Computed values

## TiHfN2 in C2/m
r²SCAN results
shortest distance from Ti to its first shell of neighbours: 2.136 Å
longest distance from Ti to its first shell of neighbours: 2.285 Å

## GaP in R-3m
r²SCAN results
remark: doubtful: it includes the strain energy of another functional's geometry
energy of formation: -0.37 eV/atom
measured: GaP (F-43m): formation enthalpy = -101 kJ/mol